Calculated properties

## Cu5Ir (space group Amm2)
hybrid DFT (HSE06) results
density of states N(E) averaged over approximately E<sub>F</sub> ± 0.2 eV: 0.356 states/eV per atom

## AuIrTi<sub>4</sub> (space group P4/mmm)
hybrid DFT (HSE06) results
remark: doubtful: the average over energy may be far from the value at the Fermi level itself, and can even change the other way
density of states N(E) averaged over approximately E<sub>F</sub> ± 0.2 eV: 0.318 states/eV per atom

## NiPt<sub>2</sub>CoFe<sub>6</sub> (space group P4mm)
DFT-LDA results
density of states N(E) averaged over approximately E<sub>F</sub> ± 0.2 eV: 0.907 states/eV per atom
spin polarization ratio near the Fermi energy: -40.79 %
maximum atom-resolved spin moment: 2.852 Bohr magnetons

## SrAu5Zn (space group I-4m2), at 10 GPa
DFT (r2SCAN) results
remark: doubtful
density of states N(E) averaged over approximately E<sub>F</sub> ± 0.2 eV: 0.375 states/eV per atom

## MoCo2Ti (space group I4/mmm), at 5 GPa
WC results
density of states N(E) averaged over approximately E<sub>F</sub> ± 0.2 eV: 1.114 states/eV per atom
mean Fermi speed: 3.352 10⁵ m/s

## φ-In<sub>2</sub>Ag, uniaxial strain ε = +1% along [110]
vdW-DF3-opt1 results
density of states N(E) averaged over approximately E<sub>F</sub> ± 0.2 eV: 0.406 states/eV per atom

## BeCuSn2As4 (space group I-4)
DFT (r2SCAN) results
density of states N(E) averaged over approximately E<sub>F</sub> ± 0.2 eV: 0.372 states/eV per atom

## BiTiPb<sub>2</sub>Se<sub>6</sub> (space group R-3), -3% biaxial (0001) strain at constant perpendicular cell length
DFT (r2SCAN) results
density of states N(E) averaged over approximately E<sub>F</sub> ± 0.2 eV: 0.463 states/eV per atom
E<sub>strain</sub>: 15.62 meV per atom
mean biaxial stress (tension positive): -2.937 GPa

## ZrTiSe4 (space group P2/m), -3% uniaxial strain along [010]
vdW-DF3-opt2 results
density of states N(E) averaged over approximately E<sub>F</sub> ± 0.2 eV: 0.230 states/eV per atom
E<sub>strain</sub>: 7.024 meV per atom
uniaxial tensile stress (negative in compression): -3.151 GPa

## VInCd<sub>2</sub>As<sub>4</sub> (space group I-4), +1.5% equibiaxial strain in (001)
DFT-LDA results
density of states N(E) averaged over approximately E<sub>F</sub> ± 0.2 eV: 0.217 states/eV per atom

## VTa<sub>3</sub>C<sub>4</sub> (space group Pm-3m)
AM05 results
density of states N(E) averaged over approximately E<sub>F</sub> ± 0.2 eV: 0.440 states/eV per atom

## Ga<sub>2</sub>Cu<sub>3</sub>Ni<sub>3</sub> (space group Pmmm)
optB86b-vdW results
remark: doubtful
density of states N(E) averaged over approximately E<sub>F</sub> ± 0.2 eV: 0.364 states/eV per atom

## Ta6Mo (space group I4/mmm), at 6 GPa
DFT (r2SCAN) results
density of states N(E) averaged over approximately E<sub>F</sub> ± 0.2 eV: 1.103 states/eV per atom

## AlIrTiCa (space group P4/nmm), -1.5% equibiaxial strain in (110)
WC results
remark: doubtful: the average over energy may be far from the value at the Fermi level itself, and can even change the other way
density of states N(E) averaged over approximately E<sub>F</sub> ± 0.2 eV: 0.329 states/eV per atom

## V4CrCo3 (space group P4/mmm), -2% biaxial strain in the (001) plane
DFT (PBEsol) results
density of states N(E) averaged over approximately E<sub>F</sub> ± 0.2 eV: 1.076 states/eV per atom
spin polarization ratio near the Fermi energy: 43.50 %
maximum atom-resolved spin moment: 1.162 Bohr magnetons
mean biaxial stress (tension positive): -5.886 GPa

## Sn<sub>3</sub>SiC (space group Ima2)
DFT (r2SCAN) results
density of states N(E) averaged over approximately E<sub>F</sub> ± 0.2 eV: 0.331 states/eV per atom